Simulation summary

When the point defect O_i in 4H-carborundum (4H polytype, charge +1, spin 1/2, about Cs symmetry, nucleus: C with 1 O at 1.39 Å and 2 Si at 1.81 Å, with the most spin) is calculated with HSE06, the isotropic ¹³C hyperfine coupling constant is 74.5 MHz, the dipolar part of the ¹³C hyperfine interaction, (A∥ − A_iso)/2 is 70.0 MHz, the Voronoi spin population of the atom is 0.702 electrons, the l = 0 projected spin population in the atom's PAW sphere is 0.023 electrons and the spin-up minus spin-down p occupation in the atom's PAW sphere is 0.374 electrons.
We ran PBEsol on HSE06 geometries on interstitial C in C (Fd-3m) (charge +1, spin 1/2, about D2 symmetry, nucleus: C with 4 C at 1.49 to 1.55 Å, 2.23 Å from the atom with the most spin, mean of 4 alike) and found that its isotropic ¹³C hyperfine coupling constant is 22.7 MHz, its dipolar part of the ¹³C hyperfine interaction, (A∥ − A_iso)/2 is 4.04 MHz and its Voronoi spin population of the atom is 0.031 electrons.
We ran DD-PBE0 on HSE06 geometries on the (Va_O–C_O) defect complex in ordered Hf0.5Zr0.5O2 (Pc, No. 7) (polar orthorhombic phase, Hf and Zr in alternate (001) planes, charge +3, spin 1/2, on the O site with 1 Hf and 2 Zr at a mean 2.11 Å and the O site with 2 Hf and 1 Zr at a mean 2.11 Å, about C1 symmetry, nucleus: C with 1 O at 1.40 Å, 2 Hf at 2.19 to 2.42 Å and 1 Zr at 2.27 Å, part of the defect and with the most spin) and found that its isotropic ¹³C hyperfine coupling constant is 57.1 MHz, its dipolar part of the ¹³C hyperfine interaction, (A∥ − A_iso)/2 is 63.0 MHz and its Voronoi spin population of the atom is 0.651 electrons.
When the point defect C_Al in wurtzite aluminium nitride (P6_3mc, No. 186) (charge +2, spin 1/2, about Cs symmetry, nucleus: C with 3 N at 1.41 Å, part of the defect, 2.76 Å from the atom with the most spin) is calculated with PBEsol on HSE06 geometries, the isotropic ¹³C hyperfine coupling constant is 2.54 MHz, the dipolar part of the ¹³C hyperfine interaction, (A∥ − A_iso)/2 is 0.66 MHz and the Voronoi spin population of the atom is 0.006 electrons.
We ran r²SCAN on HSE06 geometries on the point defect C_i in zinc-blende gallium monoarsenide (charge +1, spin 1/2, about C2v symmetry, nucleus: C with 1 Ga at 1.90 Å and 2 As at 1.92 Å, part of the defect and with the most spin) (remark: in a test radical the isotropic part was over 25% off the all-electron value) and found that its isotropic ¹³C hyperfine coupling constant is 172 MHz and its dipolar part of the ¹³C hyperfine interaction, (A∥ − A_iso)/2 is 63.2 MHz.
When the point defect C_O in hafnium dioxide (HfO2) (Pca2_1, No. 29) (charge -1, spin 1/2, on the O site with 4 Hf at a mean 2.18 Å, about C1 symmetry, nucleus: C with 4 Hf at 2.13 to 2.21 Å, part of the defect and with the most spin) is calculated with DD-PBE0 on HSE06 geometries (remark: the electron may be partly the host's own), the isotropic ¹³C hyperfine coupling constant is 28.9 MHz, the dipolar part of the ¹³C hyperfine interaction, (A∥ − A_iso)/2 is 58.8 MHz and the Voronoi spin population of the atom is 0.668 electrons.
We ran PBEsol on HSE06 geometries on C on O's site in wurtzite ZnO (P63mc) (charge -1, spin 1/2, about C1 symmetry, nucleus: C with 4 Zn at 1.95 to 1.97 Å, part of the defect and with the most spin) and found that its isotropic ¹³C hyperfine coupling constant is 39.4 MHz, its dipolar part of the ¹³C hyperfine interaction, (A∥ − A_iso)/2 is 44.9 MHz and its Voronoi spin population of the atom is 0.532 electrons.
We ran DD-PBE0 on HSE06 geometries on the (O_N–C_Si) defect complex in beta-trisilicon tetranitride (P6_3/m, No. 176) (charge 0, spin 1/2, on the N site with 3 Si at a mean 1.73 Å, about Cs symmetry, nucleus: C with 3 N at 1.44 to 1.46 Å, part of the defect and with the most spin) and found that its isotropic ¹³C hyperfine coupling constant is 202 MHz, its dipolar part of the ¹³C hyperfine interaction, (A∥ − A_iso)/2 is 74.6 MHz and its Voronoi spin population of the atom is 0.644 electrons.
We ran r²SCAN on HSE06 geometries on the (O_i–C_Si) defect complex in alpha-quartz silicon(IV) oxide (charge -1, spin 1/2, about C1 symmetry, nucleus: C with 4 O at 1.32 to 1.42 Å, part of the defect, 2.77 Å from the atom with the most spin) (remark: this charge is never the stable one; in a test radical the isotropic part was over 25% off the all-electron value) and found that its isotropic ¹³C hyperfine coupling constant is -6.57 MHz and its dipolar part of the ¹³C hyperfine interaction, (A∥ − A_iso)/2 is 1.17 MHz.
We ran PBEsol on HSE06 geometries on the (O_i–C_Al) defect complex in alpha-aluminium oxide (R-3c, No. 167) (charge +2, spin 1/2, about C1 symmetry, nucleus: C with 4 O at 1.37 to 1.41 Å, part of the defect, 2.83 Å from the atom with the most spin) and found that its isotropic ¹³C hyperfine coupling constant is -3.70 MHz, its dipolar part of the ¹³C hyperfine interaction, (A∥ − A_iso)/2 is 1.17 MHz and its Voronoi spin population of the atom is 0.002 electrons.
We ran r²SCAN on HSE06 geometries on C on O's site next to F on O's site in β-Ga2O3 (C2/m) (charge 0, spin 1/2, on the O site with 3 Ga at a mean 1.91 Å and the O site with 3 Ga at a mean 1.87 Å, about C1 symmetry, nucleus: C with 3 Ga at 1.87 to 1.89 Å, part of the defect and with the most spin) (remark: this charge is never the stable one; in a test radical the isotropic part was over 25% off the all-electron value) and found that its isotropic ¹³C hyperfine coupling constant is 153 MHz and its dipolar part of the ¹³C hyperfine interaction, (A∥ − A_iso)/2 is 72.1 MHz.
We ran DD-PBE0 on HSE06 geometries on the (C_i–Pt_Si) defect complex in elemental silicon-I (charge +1, spin 1/2, about Cs symmetry, nucleus: C with 3 Si at 1.81 to 1.84 Å, part of the defect and with the most spin) and found that its isotropic ¹³C hyperfine coupling constant is 43.4 MHz, its dipolar part of the ¹³C hyperfine interaction, (A∥ − A_iso)/2 is 44.0 MHz and its Voronoi spin population of the atom is 0.498 electrons.
We ran HSE06 on the point defect C_N in sinoite (disilicon dinitride oxide) (charge 0, spin 1/2, about C1 symmetry, nucleus: C with 3 Si at 1.80 to 1.81 Å, part of the defect and with the most spin) and found that its isotropic ¹³C hyperfine coupling constant is 58.0 MHz, its dipolar part of the ¹³C hyperfine interaction, (A∥ − A_iso)/2 is 67.0 MHz, its Voronoi spin population of the atom is 0.797 electrons, its l = 0 projected spin population in the atom's PAW sphere is 0.021 electrons and its spin-up minus spin-down p occupation in the atom's PAW sphere is 0.374 electrons.